At the r2SCAN+rVV10 level, C$_{20}$H$_{14}$Cl$_{2}$N$_{2}$ in P$\bar{1}$ shows a heat of formation of -0.01 eV per atom. According to r2SCAN meta-GGA, Cl$_{3}$Cs$_{3}$O$_{8}$S$_{2}$Sn$_{2}$ in C2/m has a heat of formation of -1.77 eV per atom. At the r2SCAN+U level, CeO$_{10}$Pu$_{4}$ in I4/mmm shows a heat of formation of -3.64 eV per atom. According to r2SCAN+U, BaNp$_{2}$O$_{7}$Rb$_{2}$ in I4/mmm has a heat of formation of -2.97 eV per atom.